Simulation summary

zinc-blende BN, boron–nitrogen divacancy, charge +1, spin 1/2, about Cs symmetry, nucleus: B with 4 N at 1.50 to 1.60 Å, 3.04 Å from the atom with the most spin, mean of 2 alike / r2SCAN on HSE06 geometries / quadrupole coupling eQVzz/h of ¹¹B: -1.00 MHz / net spin on the atom (in its Voronoi cell): -0.002 electrons